{"compound": "aluminium phosphate", "space_group": "Fddd, No. 70", "method": "DFT-r2SCAN", "ρ [g/cm^3]": 1.62, "decomposition energy (negative if stable) [meV per atom]": 21, "E_coh [eV/atom]": 5.90, "experimental value": "AlPO4 (berlinite, P3121): density 2.56 g/cm³"}
{"compound": "Ta2Ti7", "space_group": "P-62m, No. 189", "method": "DFT-r2SCAN", "ρ [g/cm^3]": 7.40, "E_coh [eV/atom]": 5.35}
{"compound": "Pb3MgCa5", "space_group": "P6_3/mcm, No. 193", "method": "DFT-r2SCAN", "ρ [g/cm^3]": 5.24, "decomposition energy (negative if stable) [meV per atom]": 78, "E_coh [eV/atom]": 2.88, "N(E_F) [per eV per atom]": 0.25}
{"compound": "LaSbCN2", "space_group": "P2_1/m, No. 11", "method": "DFT-PBEsol", "ρ [g/cm^3]": 5.46, "N(E_F) [per eV per atom]": 0.05}
{"compound": "Fe4O5", "space_group": "P1, No. 1", "method": "r²SCAN+U", "ρ [g/cm^3]": 5.05, "decomposition energy (negative if stable) [meV per atom]": 93, "N(E_F) [per eV per atom]": 0.06}
{"compound": "Al4NiEu", "space_group": "Pmma, No. 51", "method": "DFT-r2SCAN", "ρ [g/cm^3]": 4.97, "decomposition energy (negative if stable) [meV per atom]": 9, "E_coh [eV/atom]": 4.02, "N(E_F) [per eV per atom]": 0.26}
{"compound": "CaEuN2", "space_group": "C2/m", "method": "DFT-r2SCAN", "ρ [g/cm^3]": 5.23, "decomposition energy (negative if stable) [meV per atom]": 10, "E_coh [eV/atom]": 4.43, "N(E_F) [per eV per atom]": 0.13}
{"compound": "NiLi2Si", "space_group": "F-43m, No. 216", "method": "DFT-r2SCAN", "ρ [g/cm^3]": 3.67, "decomposition energy (negative if stable) [meV per atom]": 43, "E_coh [eV/atom]": 3.46, "N(E_F) [per eV per atom]": 0.40}
{"compound": "lithium tetrahydroberyllate", "space_group": "I-42d, No. 122", "method": "DFT-r2SCAN", "ρ [g/cm^3]": 0.74, "decomposition energy (negative if stable) [meV per atom]": 20, "E_coh [eV/atom]": 2.67}
{"compound": "NiMnAs", "space_group": "P6_3mc, No. 186", "method": "DFT-r2SCAN", "ρ [g/cm^3]": 7.38, "decomposition energy (negative if stable) [meV per atom]": 61, "E_coh [eV/atom]": 3.94, "N(E_F) [per eV per atom]": 0.35}
{"compound": "AlLiH2", "space_group": "C2/c, No. 15", "method": "DFT-r2SCAN", "ρ [g/cm^3]": 1.06, "decomposition energy (negative if stable) [meV per atom]": 138, "E_coh [eV/atom]": 2.61}
{"compound": "K3AgC3N3", "space_group": "P-1, No. 2", "method": "DFT-PBEsol", "ρ [g/cm^3]": 1.88}
{"compound": "CsHSO4·H2O", "space_group": "P2_1, No. 4", "method": "r²SCAN+rVV10", "ρ [g/cm^3]": 3.20, "decomposition energy (negative if stable) [meV per atom]": 12, "E_coh [eV/atom]": 4.02}
{"compound": "HgBaO2", "space_group": "R-3m, No. 166", "method": "DFT-PBE", "ρ [g/cm^3]": 6.27, "decomposition energy (negative if stable) [meV per atom]": -221, "E_coh [eV/atom]": 3.73}
{"compound": "IrSeBr", "space_group": "C2/m, No. 12", "method": "r²SCAN+D4", "ρ [g/cm^3]": 8.47, "decomposition energy (negative if stable) [meV per atom]": 41}
{"compound": "hexagonal zirconium monoxide", "method": "DFT-r2SCAN", "ρ [g/cm^3]": 6.92, "decomposition energy (negative if stable) [meV per atom]": -42, "E_coh [eV/atom]": 7.17, "N(E_F) [per eV per atom]": 0.02}